DFT results

At the HSE06 on r²SCAN geometries level, a Ga atom (bonded to 4 O; 3.50 Å from the defect) at an O vacancy holding two H (charge +2; as one H on metal and a hydroxyl; the missing O was bonded to 1 In, 1 Ga and 1 Zn; nearest metals Ga at 1.6 Å, Zn at 2.0 Å, Zn at 3.0 Å, In at 3.0 Å and In at 3.6 Å) in InGaZnO4 (amorphous, low density, 5.24 g/cm³) (remark: such values missed their lab check; a learned potential made the glass) shows a quadrupole coupling C_Q of ⁷¹Ga of 9.4 MHz.